| compound | symmetry | method | mean distance from Pb to its nearest neighbour [Å] |
|---|---|---|---|
| SrPb$_3$Sb$_2$O | Imm2, No. 44 | r²SCAN | 2.644 |